Formula & System & Functional & Remark & E_seg relative to the most stable site in bulk Mo (negative if bound) [eV] \\
\hline
interstitial C at the asymmetric 35.4° grain boundary (1 -4 1)/(-11 -4 5) (Σ27) in bcc Mo & site ranked 43 of 67 from the most stable by a learned potential, 0.79 solute atoms per nm² & RPBE & not checked against measurements & -0.61 \\